Simulation summary

## hydrogenated amorphous silicon carbide (a-SiC:H, 42 at.% H, Si₄₀C₄₄H₆₀ cell), reaction Si-H + HBr → Si-Br + H2 of one molecule with one Si-H bond, one typical site, r(Si–H) = 1.48 Å, CN of attacked Si = 1 H + 3 C, CN of leaving H = 1 Si
PBE0-D3(BJ) on r2SCAN+rVV10 geometries results
remark: the same calculation in r2SCAN+rVV10 missed its lab check on reaction energies; the glass is a bond-switching model
reaction energy (relative to the gas-phase molecule and pristine glass, by-product in the gas phase, negative if exothermic): -0.45 eV

## Hf₂Si₂O₅N₂ glass, reaction Hf-N + H2 → Hf-H + H-N of one molecule with one Hf-N bond, on average for 3 bonds taken as representative
rev-vdW-DF2 on r2SCAN+rVV10 geometries results
remark: the same calculation in r2SCAN+rVV10 missed its lab check on reaction energies; a learned potential made the glass; the search is unsure in glasses with a metal; at some sites the attacked bond doesn't fully break; the product is barely a minimum; at some sites the search may have missed a lower form; at some sites it includes a lasting rearrangement of the glass
ΔE_rxn (vs. free molecule + empty glass, negative = favourable): 1.78 eV

## dissociation of adsorbed SiClF into adsorbed SiCl and F on Mo/Si-terminated tetragonal MoSi₂(110)
rev-vdW-DF2 results
remark: not checked against measurements
energy change of the surface reaction, each species adsorbed on its own: 0.36 eV

## AlN(10-10), with one NH2 on each top Al and one H on each top N, etch step *Al + *NH + HF(g) + H2O(g) → *Al-F + *NH-H + H2O(g) (HF splitting its H-F bond over Al and NH, with H2O as the proton's relay), 0.93 nm² cell
r2SCAN+rVV10 results
remark: not checked against measurements; other bonds change too
ΔE_rxn with reactants and products at infinite separation: -0.88 eV

## Si(110) with a monolayer of H (one on each outermost Si atom), etch step (*Si)Si(OH)3 + H2O(g) + NH3(g) → *SiH + NH3(g) + Si(OH)4(g) (H2O breaking the last Si-Si back bond, with NH3 as the proton's relay; once the site has reacted with 2 H2O), cell area 1.25 nm²
rev-vdW-DF2//r2SCAN+rVV10 results
remark: not checked against measurements; may include the relief of strain in an etched pit
ΔE_rxn with reactants and products at infinite separation: -2.32 eV
final-state energy relative to the separated reactants (products still adsorbed): -3.11 eV
desorption energy E_des of both gas-phase products: 0.79 eV

## phosphosilicate glass with one P to eight Si (modelled as Si32P4O74), reaction P=O + H2 → P(H)-OH of one molecule with one P=O bond, mean over 3 typical bonds
r2SCAN on r2SCAN+rVV10 geometries results
remark: the same calculation in r2SCAN+rVV10 missed its lab check on reaction energies; the glass is a bond-switching model
ΔE_rxn (vs. free molecule + empty glass, negative = favourable): 0.76 eV

## reaction Al(hfac)(CH3)* → Al(CH3)* + hfac* on Al/Cu-terminated η2-CuAl(001) (axes b < c < a), hfac: hexafluoroacetylacetonate
rev-vdW-DF2 results
remark: this method puts whole depositions too far uphill
energy change of the surface reaction, each species adsorbed on its own: 1.19 eV

## dissociation of adsorbed OH into adsorbed H and O on the Si-terminated (112) surface of tetragonal WSi₂ precovered with 14.5 O per nm², supercell area of 1.24 nm²
r2SCAN+rVV10//rev-vdW-DF2 results
remark: not checked against measurements; the surface itself rearranges; the layer rearranges into a higher form than its reference, and a lower one may exist; the layer rearranges into a lower form than its reference; the layer has a lower arrangement that the search missed; may include a further rebuilding of the surface
energy change of the surface reaction, each species adsorbed on its own: -0.23 eV

## dissociation of SiH₃F* into SiH₂F* and H* on the Si-terminated HfSi(210) surface (lattice parameters b < c < a)
rev-vdW-DF2 results
remark: not checked against measurements
energy change of the surface reaction, each species adsorbed on its own: 0.16 eV

## elementary step SiF₃CH₃* + * → SiF₂CH₃* + F* on Mo₅Si₃(110) with Si termination
rev-vdW-DF2 results
remark: not checked against measurements
energy change of the surface reaction, each species adsorbed on its own: -0.16 eV

## bond-breaking step NH₃* → NH₂* + hydrogen adatom on ruthenium (101̄5) with a preadsorbed NH density of 8.9 nm⁻², supercell area of 1.35 nm²
optB88-vdW//rev-vdW-DF2 results
remark: not checked against measurements
energy change of the surface reaction, each species adsorbed on its own: -0.25 eV

## bond cleavage in CH₃OH* yielding CH₃O* and H* on the (111) facet of Ir after preadsorption of 1.9 C5H4Et per nm², supercell area of 1.61 nm²
optB88-vdW//rev-vdW-DF2 results
remark: not checked against measurements
energy change of the surface reaction, each species adsorbed on its own: 0.19 eV

## elementary step AlHCl* + * → AlCl* + H* on NiAl(100) with Al termination
rev-vdW-DF2 results
remark: this method puts whole depositions too far uphill
energy change of the surface reaction, each species adsorbed on its own: -0.30 eV

## LaF₃ surface with (0001) orientation, ligand transfer F* + B(OCH3)3 → OCH3* + BF(OCH3)2, which hands OCH3 to a top La atom (originally bonded to 9 F), 1.33 nm² supercell
ωB97M-V//r2SCAN+rVV10 results
remark: not checked against measurements; other bonds change too
ΔE (separated reactants → separated products): 0.42 eV
product desorption energy: 1.23 eV

## H-terminated 4H-SiC(0001) (one H per surface Si atom), etch step (*C)SiH3 → *CH + SiH2(g) (SiH2 leaving; once the site has reacted with 2 H2), cell area 0.98 nm²
HSE06-D3(BJ)//r2SCAN+rVV10 results
remark: r2SCAN+rVV10 missed its lab check on desorption; may include the relief of strain in an etched pit; on the hexagonally stacked one of this polytype's two terraces
reaction energy ΔE with the products at infinite separation: 1.62 eV

## bond-breaking step CH₃OH* → CH₂OH* + hydrogen adatom on molybdenum (110) with a preadsorbed CH₂CHCHCH₂ density of 1.8 nm⁻², supercell area of 1.12 nm²
RPBE//rev-vdW-DF2 results
remark: not checked against measurements; the layer has a lower arrangement that the search missed
energy change of the surface reaction, each species adsorbed on its own: -0.40 eV

## NiSi(010) surface step SiH₃N(CH₃)₂(ad) → SiH₂N(CH₃)₂(ad) + H(ad) (Ni/Si-terminated, cell edges b < a < c)
RPBE//rev-vdW-DF2 results
remark: not checked against measurements
energy change of the surface reaction, each species adsorbed on its own: -0.72 eV

## dissociation of adsorbed Si₃H₈ into SiH₃SiH₂SiH₂* and H* on Si-terminated NbSi₂(101̄2) bearing 7.8 CH₃ per nm², supercell area of 1.53 nm²
RPBE//rev-vdW-DF2 results
remark: not checked against measurements; the surface itself rearranges; it may split as it lands; an adsorbed state may be short-lived; may include a further rebuilding of the surface
energy change of the surface reaction, each species adsorbed on its own: 0.42 eV

## otherwise H-covered Ge(001)-2×1, reaction CH2CH(CH3)2* → H* + CH2C(CH3)2(g) (β-hydride elimination; the group's β H atom goes to the Ge atom that bore the alkyl) at the two atoms of one dimer (Ge-CH2CH(CH3)2 and Ge-H), 2.56 nm² cell
HSE06-D3(BJ)//r2SCAN+rVV10 with a ωB97M-V cluster correction results
remark: not checked against measurements
reaction energy with products at infinite separation: 1.44 eV
reaction energy to the adsorbed products, before desorption: 1.12 eV
desorption energy of the gaseous product: 0.33 eV

## CHCCHCO* dissociation into CHCCH* and CO* on the Al/Ru-terminated RuAl(110) surface
rev-vdW-DF2 results
remark: not checked against measurements
energy change of the surface reaction, each species adsorbed on its own: -0.19 eV

## hydroxylated m-HfO₂(001) with 7.6 bridging OH per nm², reaction O-H* + O-BCl2* → (O)2BCl* + HCl (later ligand exchange; following O-H* + BCl3 → O-BCl2* + HCl; the grafted B is bonded to two O of the surface), cell area 1.06 nm²
rev-vdW-DF2//r2SCAN+rVV10 results
remark: not checked against measurements; the initial surface has a lower form
reaction energy ΔE with the products at infinite separation: 1.18 eV
ΔE_rxn,sep at the best site found: 0.58 eV

## loss of one Cl ligand from Al(CH₃CH(CH₂)CH₃)Cl₂* to form Al(CH₃CH(CH₂)CH₃)Cl* and Cl* on Ni₂Al₃(101̄1) with Al termination
optB88-vdW//rev-vdW-DF2 results
remark: this method puts whole depositions too far uphill
energy change of the surface reaction, each species adsorbed on its own: 0.22 eV

## Na₂Si₂O₅ glass, reaction Si-O + HF → Si-F + H-O of one molecule with one Si-O bond, at one 1.58 Å bond picked for a low product, with the attacked Si bonded to 4 O, and the leaving O to 1 Si and 3 Na at angles of 98°, 104° and 114° to the bond
r2SCAN on r2SCAN+rVV10 geometries results
remark: the same calculation in r2SCAN+rVV10 missed its lab check on reaction energies; a learned potential made the glass; other bonds change too; the search is unsure in glasses with a metal; the molecule splits at another bond first; the attacked bond doesn't fully break
ΔE_rxn (vs. free molecule + empty glass, negative = favourable): -1.31 eV

## surface reaction C₆H₆(ads) → cyclo[CCHCHCHCHCH](ads) + H(ads) on Rh(100)
rev-vdW-DF2 results
remark: not checked against measurements
energy change of the surface reaction, each species adsorbed on its own: 0.91 eV

## reaction ZrCp2Cl2* + AlH2* → ZrCp2Cl* + AlH2Cl* on Al-terminated D023-ZrAl3(110)
r2SCAN+rVV10//rev-vdW-DF2 results
remark: this method puts whole depositions too far uphill
energy change of the surface reaction, each species adsorbed on its own: -0.69 eV

## hydroxylated α-Al2O3(0001), with 15.3 bridging OH per nm², reaction O-H* + InMe2(dmp) → O-InMe(dmp)* + CH4 (first ligand exchange; dmp = 3-dimethylaminopropyl), 1.37 nm² cell
r2SCAN+rVV10 results
remark: not checked against measurements
reaction energy with reactants and products at infinite separation: -1.28 eV
overall reaction energy at the most favourable site found (isolated reactants → isolated products): -1.41 eV
energy change on going from infinitely separated reactants to surface-bound products, before any desorb: -1.54 eV
desorption energy of the gas-phase product: 0.26 eV

## decomposition of adsorbed N(CH₃)₂ to adsorbed CH₃NCH₂ and adsorbed H on silicon-terminated TaSi₂(101̄2) with 11.8 preadsorbed silicon atoms per square nanometer, supercell area of 1.53 nm²
optB88-vdW//rev-vdW-DF2 results
remark: not checked against measurements
energy change of the surface reaction, each species adsorbed on its own: -0.24 eV

## BPSG with an atomic ratio B:P:Si = 3:2:14 (modeled as Si₂₈B₆P₄O₇₅), reaction Si-O + CH3OH → Si-OCH3 + H-O of one molecule with one Si-O bond, lowest located in a site search for this bond type
rev-vdW-DF2 on r2SCAN+rVV10 geometries results
remark: the same calculation in r2SCAN+rVV10 missed its lab check on reaction energies; the glass is a bond-switching model
ΔE_rxn (vs. free molecule + empty glass, negative = favourable): -0.58 eV

## the reaction Al(hfac)* → Al* + hfac* on Al/Cu-terminated θ-CuAl2(101), hfac: hexafluoroacetylacetonate
RPBE//rev-vdW-DF2 results
remark: this method puts whole depositions too far uphill; the surface itself rearranges
energy change of the surface reaction, each species adsorbed on its own: 0.91 eV

## reaction Si2H6* → SiH3SiH2* + H* on Si-terminated CoSi2(111) precovered with 2.7 Me-amd per nm², 1.49 nm² cell, Me-amd: N,N'-dimethylacetamidinate
rev-vdW-DF2 results
remark: not checked against measurements; the layer rearranges into a lower form than its reference; the layer rearranges into a higher form than its reference, and a lower one may exist; the layer has a lower arrangement that the search missed
energy change of the surface reaction, each species adsorbed on its own: -0.38 eV

## amorphous SiO2 with 4.1 OH per nm², reaction O-H* + O-B(NMe2)2* → (O)2B(NMe2)* + HNMe2 (later ligand exchange; following O-H* + B(NMe2)3 → O-B(NMe2)2* + HNMe2; the grafted B is bonded to one O of the surface), 1.45 nm² cell
rev-vdW-DF2//r2SCAN+rVV10 results
remark: not checked against measurements; one patch of a glass that a learned potential made
reaction energy ΔE with the products at infinite separation: 0.28 eV
ΔE_rxn,sep at the best site found: 0.23 eV
reaction energy to the adsorbed products, before desorption: -0.25 eV
desorption energy of the gas-phase product: 0.53 eV

## amorphous InGaZnO4, reaction Zn-O + HCl → Zn-Cl + H-O of one molecule with one Zn-O bond, at one 1.95 Å bond picked as typical, with the attacked Zn bonded to 4 O, and the leaving O to 2 Zn and 2 In at angles of 93°, 93° and 127° to the bond
rev-vdW-DF2 on r2SCAN+rVV10 geometries results
remark: the same calculation in r2SCAN+rVV10 missed its lab check on reaction energies; a learned potential made the glass; other bonds change too; the search is unsure in glasses with a metal; the molecule falls apart with no barrier; the attacked bond doesn't fully break
ΔE_rxn (vs. free molecule + empty glass, negative = favourable): 1.37 eV